Computed values

HSE06 gives the (100) surface of Sn5Se5S (C2/m) (6.1 Å film) a computed band gap of 0.00 eV.
HISS predicts that Ru2CoAl3 (P4/mmm, No. 123) has a computed band gap of 0.00 eV.
HSE06 predicts that the (11-20) SrLaIr2Ga2 surface (P-3m1, No. 164) (6.4 Å thick) has a computed band gap of 0.00 eV.
HSE06 gives a sheet of Pb3CdSSe3 (Imm2) (2 layers) a computed band gap of 1.40 eV.